Calculated properties

Crystal; Space group; Theory; Debye characteristic temperature from elastic data [K]
In4GaN5; Imm2; DFT-PBEsol; 403.9
Rh4Cu; I4/m, No. 87; DFT-PBEsol; 466.1